Simulation summary

crystal  symmetry  case  theory  remark  result
a-SiO$_{2}$ slab with 4.1 surface OH per nm²  -  reaction Ru(chd)(CO)3 → Ru(chd)(CO)2* + CO (Ru(chd)(CO)3 = tricarbonyl(1,3-cyclohexadiene)ruthenium) at a full inhibitor layer of butylphosphonic acid (bound by BuPO3H2 + OH* → PC4H10O3* + H2O; 3.4 per nm²), less one molecule per cell,, surface cell area 1.45 nm²  r²SCAN+rVV10  not checked against measurements; one patch of a glass that a learned potential made; the slab has a lower form  adsorbed-product state energy with respect to the isolated reactants 1.14 eV; ΔE, separated reactants → separated products 1.31 eV
Y single atom on pristine 1T-phase SnS$_{2}$ monolayer, free-standing  -  -  RPBE on r²SCAN+rVV10 geometries  not checked against measurements; a lower path may be missing  energy barrier for passing through the monolayer from its lowest-energy site 3.48 eV
reaction intermediate (TiI4 + SiH2 → Ti(SiH2I)I3, insertion, gas phase)  -  singlet state, old and new bonds both present  ωB97X-D3(BJ)  -  S − ΣS(free reactants) at 298 K, 1 bar -151.1 J/(mol K); Ti–H bond length (additional bond between the reactants) 1.94 Å; order of the additional titanium-hydrogen bond between the two reacting species from Mayer analysis 0.30; Hirshfeld charge of the first reactant fragment -0.01 e
CH$_{3}$CNCH* → CH$_{2}$CNCH* + H* on Al/Ir-terminated IrAl(110)  -  -  rev-vdW-DF2  not checked against measurements  reaction energy at infinite separation of the adsorbed species 0.21 eV
Ni$_{4}$Mo  I4/m  r2SCAN lattice parameters and atomic positions  r²SCAN + Boltzmann transport with a constant relaxation time  this method missed its lab check on Hall coefficients for a constant mean free path  ordinary R$_{H}$ (B ∥ a, B → 0, 295 K) 3.28 ×10⁻¹⁰ m³/C; low-field ordinary Hall coefficient R$_{H}$ at 295 K for B ∥ c 0.860 ×10⁻¹⁰ m³/C; directional mean of the ordinary Hall coefficient for ω$_{cτ}$ ≪ 1 at 295 K (R$_{H}$ < 0 for electrons) 2.48 ×10⁻¹⁰ m³/C
a single Mo adatom on Mo(110) with Ga in a quarter of its top layer  -  -  PBEsol  not checked against measurements; the added element's arrangement is assumed  activation energy for adatom hopping along the easiest direction 1.298 eV; E$_{a}$ for exchange with a surface atom 1.036 eV
gas-phase reaction e + AlH(NCO) → NCO⁺ + AlH + 2e  -  -  r²SCAN-D4//ωB97X-D3(BJ)  not checked against measurements  thermochemical threshold at 0 K 15.79 eV
cubic GaP  -  Ru on the Ga site (Ru$_{\mathrm{Ga}}$), spin magnetic moments of 0 and 1 μB in charge states +1 and 0, respectively  HISS  this method missed its lab check  (+/0) level relative to the valence band maximum 0.88 eV; donor ionization energy (+/0) 1.66 eV
Si-site Co at the commensurate B20 CoSi(001)/TiN(111) heterointerface, N-terminated on the TiN side  -  most stable site, one antisite atom per 1.15 nm², matched at 6:15 surface cells, rotated by 0°, TiN strained by 1.5% and -2.4%  r²SCAN  an idealized interface, with no sites tried inside the TiN; the host has moments that may be an artifact; the interface was relaxed in a higher electronic state  d$_{min}$(Co-N) at the antisite atom 1.92 Å; shortest Co-Co bond length at the antisite atom 2.39 Å; d$_{min}$(Co-Si) at the antisite atom 2.49 Å; d$_{min}$(Co-Ti) at the antisite atom 2.62 Å; Bader charge of the Co antisite 0.52 e; Co antisite Hirshfeld magnetic moment 1.71 Bohr magnetons
amorphous HfO2 with 6.7 OH per nm²  -  reaction O-H* + Hf(NEtMe)4 → O-Hf(NEtMe)3* + HNEtMe (Hf(NEtMe)4 = tetrakis(ethylmethylamido)hafnium) at a full inhibitor layer of bis(dimethylamino)dimethylsilane (bound by SiMe2(NMe2)2 + H* → SiC4H12N* + C2H7N; 1.7 per nm²), 1.19 nm² cell, gas at 10 Pa  transition-state theory on HSE06-D3(BJ)//r²SCAN+rVV10  not checked against measurements; a surface atom is drawn up, over an unknown barrier; an unconfirmed saddle; one patch of a glass that a learned potential made; with estimated vibrations  activation energy for reaction out of the adsorbed state from the Arrhenius equation at 250 °C 1.78 eV; log10 of the first-order rate constant for reaction of the adsorbed species, in s⁻¹, at 250 °C -6.1; decadic logarithm of the reverse reaction rate constant, k in s⁻¹, at 250 °C 3.5; log10 of the reactive sticking coefficient at 250 °C -16.6
a-InGaZnO (In:Ga:Zn = 2:1:2)  -  In atom (bonded to 6 O; 3.84 Å from the defect) at an O vacancy (charge 0; the missing O was bonded to 3 In and 1 Ga; nearest metals Ga at 1.8 Å, In at 2.0 Å, In at 2.4 Å, In at 2.5 Å and Ga at 3.5 Å)  LAK on r²SCAN geometries  such values missed their lab check, which had only other elements; a learned potential made the glass  nuclear quadrupole interaction constant C_Q(¹¹⁵In) -206 MHz
gas-phase dissociation SiEtCl3⁺ → SiEtCl2 + Cl⁺  -  -  ωB97M-V//ωB97X-D3(BJ)  not checked against measurements  energy of dissociation at 0 K 7.74 eV